Computed values

vitreous TiO2, reaction Ti-O + H2O → Ti-OH + H-O of one molecule with one Ti-O bond, at one 1.82 Å bond picked for a low product, with the attacked Ti bonded to 5 O, and the leaving O to 2 Ti at an angle of 146° to the bond, with the molecule beside it, before it reacts by r2SCAN+rVV10 (remark: a learned potential made the glass; other bonds change too) => leaving-group distance d(Ti–O_lg) at the attacked Ti 1.95 Å, Ti(attacked)–O(molecule) distance 2.15 Å, interatomic distance between the reacting molecule's O and the migrating H 0.99 Å, leaving O–transferred H separation 2.40 Å